Computed values

At the HSE06@PBE level, 6H-SiC (under biaxial strain of +1% in the (0001) plane) shows a calculated smallest direct gap of 4.172 eV. Measurements on unstrained SiC (3C, F-43m) find a smallest direct gap of 6.0 eV (298 K).